Computed values

compound & symmetry & functional & result \\
\hline
orthorhombic CoNiSi & Pnma, no. 62 & DFT (r2SCAN) & local magnetic moment on Co 0.56 μ_B; local magnetic moment on Ni 0.17 μ_B \\
Ba2GdO4 & I4/mmm & DFT (r2SCAN) & local magnetic moment on Gd 6.64 μ_B \\
orthorhombic FePd$_{3}$Cu$_{2}$ & Cmmm, no. 65 & DFT (r2SCAN) & local magnetic moment on Fe 3.47 μ_B \\
triclinic KPuSn$_{2}$F$_{8}$ & P$\bar{1}$, no. 2 & DFT (r2SCAN) & local magnetic moment on Pu 4.32 μ_B \\
NaPuO3 & Pnma & DFT (r2SCAN) & local magnetic moment on Pu 2.75 μ_B \\
orthorhombic LiYPaS$_{4}$ & Imma, no. 74 & r2SCAN+rVV10 & local magnetic moment on Pa 0.90 μ_B \\
Li4ZnNpO6 & C2 & DFT (r2SCAN) & local magnetic moment on Np 1.00 μ_B \\
monoclinic LiEuAsS$_{3}$ & P2$_{1}$/c, no. 14 & DFT (r2SCAN) & local magnetic moment on Eu 6.79 μ_B \\